Simulation summary

DFT (r2SCAN) gives CdS (space group F-43m) (in tension along [111], other stresses relaxed) an interatomic distance of the most elongated Cd-S neighbor pair at 20% strain in tension of 3.082 Å.